First-principles data

## HgBe₂F₆ in C2/c
DFT-r2SCAN results
crystallographic density Dx: 4.84 g/cc
crystal binding energy relative to isolated atoms: 4.32 eV atom⁻¹